First-principles data

When monoclinic Al9Pd3Y2 in C2/c is calculated with r2SCAN, the Ranganathan–Ostoja-Starzewski anisotropy index is 0.03.

When tetragonal Al2Co in I4/mmm is calculated with r2SCAN, the Ranganathan–Ostoja-Starzewski anisotropy index is 2.1.

We ran r2SCAN on tetragonal AuPd3Pt2 in P4/mmm and found that its Ranganathan–Ostoja-Starzewski anisotropy index is 1.3.

When tetragonal CoMnPd6 in P4/mmm is calculated with r2SCAN, the Ranganathan–Ostoja-Starzewski anisotropy index is 1.3.

We ran r2SCAN on Hf2TiNbO in P4/mmm and found that its Ranganathan–Ostoja-Starzewski anisotropy index is 0.79.

When tetragonal BaIn8 in I4/mmm is calculated with r2SCAN, the Ranganathan–Ostoja-Starzewski anisotropy index is 1.6.

When orthorhombic Au2SiSrTe4 in I222 is calculated with r2SCAN+rVV10, the Ranganathan–Ostoja-Starzewski anisotropy index is 2.2.

When orthorhombic MnRuV6 in Amm2 is calculated with r2SCAN, the Ranganathan–Ostoja-Starzewski anisotropy index is 1.7.